B4 ZnO, B on the Zn site, charge state +1, free-carrier scattering neglected, defect concentration 1 × 10²⁰ cm⁻³
functional: r2SCAN + T-matrix and Boltzmann transport
remark: this method missed its lab check on dopants that give free carriers; the defect's scattering is probably a little low; the longest shear waves are probably too slow
mean phonon-defect scattering rate from the force-constant change alone (0.5 THz): 0.061 ns⁻¹
mean phonon-defect scattering rate from the force-constant change alone (1 THz): 0.64 ns⁻¹

BN [F-43m], Ni interstitial defect, charge q = 0, n_def = 1×10²⁰ cm⁻³
functional: HSE06 (partly with r2SCAN force constants) + T-matrix and Boltzmann transport
remark: the same calculation in r2SCAN missed its lab check
mean phonon-defect scattering rate from the force-constant change alone (3 THz): 10 ns⁻¹
mean phonon-defect scattering rate from the force-constant change alone (4 THz): 79 ns⁻¹
mean phonon-defect scattering rate from the force-constant change alone (6 THz): 330 ns⁻¹
mean phonon-defect scattering rate from the force-constant change alone (8 THz): 290 ns⁻¹
mean phonon-defect scattering rate from the force-constant change alone (12 THz): 150 ns⁻¹
mean phonon-defect scattering rate from the force-constant change alone (16 THz): 160 ns⁻¹

diamond (C), substitutional Ce impurity, charge state +2, free-carrier scattering neglected, defect concentration 1 × 10²⁰ cm⁻³
functional: r2SCAN + T-matrix and Boltzmann transport
remark: this method missed its lab check on dopants that give free carriers
mean phonon-defect scattering rate from the force-constant change alone (4 THz): 0.38 ns⁻¹
mean phonon-defect scattering rate from the force-constant change alone (6 THz): 2.0 ns⁻¹
mean phonon-defect scattering rate from the force-constant change alone (8 THz): 7.0 ns⁻¹
mean phonon-defect scattering rate from the force-constant change alone (12 THz): 59 ns⁻¹
mean phonon-defect scattering rate from the force-constant change alone (16 THz): 210 ns⁻¹
mean phonon-defect scattering rate from the force-constant change alone (24 THz): 150 ns⁻¹

4H-SiC [P6_3mc], Y on the Si site, polytype 4H, cubic (k) Si site, charge state -1, N_def = 1E20 cm^-3, carrier scattering of phonons omitted
functional: PBEsol (partly with r2SCAN force constants) + T-matrix and Boltzmann transport
remark: the same calculation in r2SCAN missed its lab check on dopants that give free carriers; the defect's scattering is probably a little low; from a small supercell, whose images affect the defect strongly
mean phonon-defect scattering rate from the force-constant change alone (2 THz): 0.60 ns⁻¹
mean phonon-defect scattering rate from the force-constant change alone (3 THz): 4.1 ns⁻¹
mean phonon-defect scattering rate from the force-constant change alone (4 THz): 25 ns⁻¹
mean phonon-defect scattering rate from the force-constant change alone (6 THz): 290 ns⁻¹
mean phonon-defect scattering rate from the force-constant change alone (8 THz): 110 ns⁻¹
mean phonon-defect scattering rate from the force-constant change alone (12 THz): 46 ns⁻¹

beta-Ga2O3 [C2/m], S on the O site, 3-coordinated O site shared by two Ga octahedra, 1×10²⁰ uncharged defects per cm³
functional: r2SCAN + T-matrix and Boltzmann transport
remark: this method missed its lab check
mean phonon-defect scattering rate from the force-constant change alone (1.5 THz): 0.36 ns⁻¹
mean phonon-defect scattering rate from the force-constant change alone (2 THz): 1.7 ns⁻¹
mean phonon-defect scattering rate from the force-constant change alone (3 THz): 11 ns⁻¹
mean phonon-defect scattering rate from the force-constant change alone (4 THz): 44 ns⁻¹
mean phonon-defect scattering rate from the force-constant change alone (6 THz): 48 ns⁻¹

β-Si3N4, H on the N site, N 2c site on the threefold axis, neutral charge state, H relaxed off-site, defect concentration 1 × 10²⁰ cm⁻³
functional: HSE06 (partly with r2SCAN force constants) + T-matrix and Boltzmann transport
remark: the same calculation in r2SCAN missed its lab check; this method makes the pure crystal's conductivity far too high; rough, as an atom is too loosely held to be harmonic
mean phonon-defect scattering rate from the force-constant change alone (2 THz): 7.5 ns⁻¹
mean phonon-defect scattering rate from the force-constant change alone (3 THz): 240 ns⁻¹
mean phonon-defect scattering rate from the force-constant change alone (4 THz): 200 ns⁻¹
mean phonon-defect scattering rate from the force-constant change alone (6 THz): 91 ns⁻¹
mean phonon-defect scattering rate from the force-constant change alone (8 THz): 110 ns⁻¹
mean phonon-defect scattering rate from the force-constant change alone (12 THz): 90 ns⁻¹

alpha-Al2O3 [R-3c], Pd on Al's site, charge +1, no free-carrier scattering, 1e20 defects/cm³
functional: PBEsol (partly with r2SCAN force constants) + T-matrix and Boltzmann transport
remark: the same calculation in r2SCAN missed its lab check on dopants that give free carriers; the defect's scattering is probably a little low
mean phonon-defect scattering rate from the force-constant change alone (2 THz): 0.22 ns⁻¹
mean phonon-defect scattering rate from the force-constant change alone (3 THz): 1.2 ns⁻¹
mean phonon-defect scattering rate from the force-constant change alone (4 THz): 3.7 ns⁻¹
mean phonon-defect scattering rate from the force-constant change alone (6 THz): 19 ns⁻¹
mean phonon-defect scattering rate from the force-constant change alone (8 THz): 34 ns⁻¹
mean phonon-defect scattering rate from the force-constant change alone (12 THz): 85 ns⁻¹

B3 AlAs, B on the Al site, charge q = 0, n_def = 1×10²⁰ cm⁻³
functional: PBEsol (partly with r2SCAN force constants) + T-matrix and Boltzmann transport
remark: the same calculation in r2SCAN missed its lab check
mean phonon-defect scattering rate from the force-constant change alone (0.5 THz): 0.010 ns⁻¹
mean phonon-defect scattering rate from the force-constant change alone (1 THz): 0.19 ns⁻¹
mean phonon-defect scattering rate from the force-constant change alone (1.5 THz): 1.5 ns⁻¹
mean phonon-defect scattering rate from the force-constant change alone (2 THz): 9.8 ns⁻¹
mean phonon-defect scattering rate from the force-constant change alone (3 THz): 77 ns⁻¹
mean phonon-defect scattering rate from the force-constant change alone (4 THz): 84 ns⁻¹

cubic InAs [F-43m], Zn on the In site, charge state -1, free-carrier scattering neglected, defect concentration 1 × 10²⁰ cm⁻³
functional: r2SCAN + T-matrix and Boltzmann transport
remark: this method missed its lab check on dopants that give free carriers; the defect's scattering is probably a little low; the change in the bonds probably reaches beyond the atoms calculated; the host's gap nearly or wholly closes in this functional
mean phonon-defect scattering rate from the force-constant change alone (0.5 THz): 0.0090 ns⁻¹
mean phonon-defect scattering rate from the force-constant change alone (1 THz): 0.30 ns⁻¹
mean phonon-defect scattering rate from the force-constant change alone (1.5 THz): 5.0 ns⁻¹
mean phonon-defect scattering rate from the force-constant change alone (2 THz): 5.3 ns⁻¹

ZnInGaO4 [R3m], Li interstitial defect, ordered host, 1×10²⁰ defects per cm³ in charge state +1, excluding free-carrier scattering
functional: HSE06 (partly with r2SCAN force constants) + T-matrix and Boltzmann transport
remark: the same calculation in r2SCAN missed its lab check on dopants that give free carriers; the defect's scattering is probably a little low; the real, disordered material conducts heat much less well
mean phonon-defect scattering rate from the force-constant change alone (0.5 THz): 0.011 ns⁻¹
mean phonon-defect scattering rate from the force-constant change alone (1 THz): 0.18 ns⁻¹
mean phonon-defect scattering rate from the force-constant change alone (1.5 THz): 1.0 ns⁻¹
mean phonon-defect scattering rate from the force-constant change alone (2 THz): 3.4 ns⁻¹
mean phonon-defect scattering rate from the force-constant change alone (3 THz): 41 ns⁻¹
mean phonon-defect scattering rate from the force-constant change alone (4 THz): 55 ns⁻¹

wurtzite GaN, Ti on the Ga site, charge state +1, free-carrier scattering neglected, defect concentration 1 × 10²⁰ cm⁻³
functional: HSE06 (partly with r2SCAN force constants) + T-matrix and Boltzmann transport
remark: the same calculation in r2SCAN missed its lab check on dopants that give free carriers; the defect's scattering is probably a little low; from a small supercell, whose images affect the defect strongly
mean phonon-defect scattering rate from the force-constant change alone (1 THz): 0.022 ns⁻¹
mean phonon-defect scattering rate from the force-constant change alone (1.5 THz): 0.11 ns⁻¹
mean phonon-defect scattering rate from the force-constant change alone (2 THz): 0.32 ns⁻¹
mean phonon-defect scattering rate from the force-constant change alone (3 THz): 1.4 ns⁻¹
mean phonon-defect scattering rate from the force-constant change alone (4 THz): 3.5 ns⁻¹
mean phonon-defect scattering rate from the force-constant change alone (6 THz): 12 ns⁻¹

MgO [Fm-3m], P on Mg's site, charge +3, no free-carrier scattering, 1e20 defects/cm³
functional: r2SCAN + T-matrix and Boltzmann transport
remark: this method missed its lab check on dopants that give free carriers; the defect's scattering is probably a little low
mean phonon-defect scattering rate from the force-constant change alone (2 THz): 0.92 ns⁻¹
mean phonon-defect scattering rate from the force-constant change alone (3 THz): 3.9 ns⁻¹
mean phonon-defect scattering rate from the force-constant change alone (4 THz): 12 ns⁻¹
mean phonon-defect scattering rate from the force-constant change alone (6 THz): 130 ns⁻¹
mean phonon-defect scattering rate from the force-constant change alone (8 THz): 130 ns⁻¹
mean phonon-defect scattering rate from the force-constant change alone (12 THz): 200 ns⁻¹

α-Ge, substitutional In impurity, charge state -1, free-carrier scattering neglected, defect concentration 1 × 10²⁰ cm⁻³
functional: HSE06 (partly with r2SCAN force constants) + T-matrix and Boltzmann transport
remark: the same calculation in r2SCAN missed its lab check on dopants that give free carriers
mean phonon-defect scattering rate from the force-constant change alone (0.5 THz): 0.011 ns⁻¹
mean phonon-defect scattering rate from the force-constant change alone (1 THz): 0.20 ns⁻¹
mean phonon-defect scattering rate from the force-constant change alone (1.5 THz): 1.7 ns⁻¹
mean phonon-defect scattering rate from the force-constant change alone (2 THz): 40 ns⁻¹
mean phonon-defect scattering rate from the force-constant change alone (3 THz): 30 ns⁻¹
mean phonon-defect scattering rate from the force-constant change alone (4 THz): 7.6 ns⁻¹

rutile SnO2 [P42/mnm], N on O's site, neutral, 1 unpaired electron, 1e20 defects/cm³
functional: HSE06 (partly with r2SCAN force constants) + T-matrix and Boltzmann transport
remark: the same calculation in r2SCAN missed its lab check; leaves out scattering by the defect's spin or reorientation
mean phonon-defect scattering rate from the force-constant change alone (1.5 THz): 0.10 ns⁻¹
mean phonon-defect scattering rate from the force-constant change alone (2 THz): 0.38 ns⁻¹
mean phonon-defect scattering rate from the force-constant change alone (3 THz): 3.4 ns⁻¹
mean phonon-defect scattering rate from the force-constant change alone (4 THz): 6.1 ns⁻¹
mean phonon-defect scattering rate from the force-constant change alone (6 THz): 5.3 ns⁻¹
mean phonon-defect scattering rate from the force-constant change alone (8 THz): 21 ns⁻¹

ZB GaAs, Si on the As site, charge state -1, free-carrier scattering neglected, defect concentration 1 × 10²⁰ cm⁻³
functional: PBEsol (partly with r2SCAN force constants) + T-matrix and Boltzmann transport
remark: the same calculation in r2SCAN missed its lab check on dopants that give free carriers; the defect's scattering is probably a little low
mean phonon-defect scattering rate from the force-constant change alone (0.5 THz): 0.0016 ns⁻¹
mean phonon-defect scattering rate from the force-constant change alone (1 THz): 0.041 ns⁻¹
mean phonon-defect scattering rate from the force-constant change alone (1.5 THz): 0.78 ns⁻¹
mean phonon-defect scattering rate from the force-constant change alone (2 THz): 9.3 ns⁻¹
mean phonon-defect scattering rate from the force-constant change alone (3 THz): 8.0 ns⁻¹
mean phonon-defect scattering rate from the force-constant change alone (4 THz): 0.44 ns⁻¹

bixbyite In2O3, Co on the In site, In position of site symmetry S6, charge state 0, defect density 1E20/cm³
functional: PBEsol (partly with r2SCAN force constants) + T-matrix and Boltzmann transport
remark: the same calculation in r2SCAN missed its lab check
mean phonon-defect scattering rate from the force-constant change alone (0.5 THz): 0.012 ns⁻¹
mean phonon-defect scattering rate from the force-constant change alone (1 THz): 0.15 ns⁻¹
mean phonon-defect scattering rate from the force-constant change alone (1.5 THz): 0.71 ns⁻¹
mean phonon-defect scattering rate from the force-constant change alone (2 THz): 2.5 ns⁻¹
mean phonon-defect scattering rate from the force-constant change alone (3 THz): 26 ns⁻¹
mean phonon-defect scattering rate from the force-constant change alone (4 THz): 38 ns⁻¹